Computed values

[rev-vdW-DF2//r²SCAN+rVV10] otherwise H-covered Si(001)-2×1 with rebonded SB steps, reaction SiH4(g) → SiH3* + H* (dissociative adsorption) at the two atoms of the upper terrace's last dimer (bare Si and bare Si), 4.73 nm² cell (remark: not checked against measurements): adsorption energy of the reactant before it reacts (negative values mean binding) = -0.24 eV, E(product) − E(separated reactants) = -2.07 eV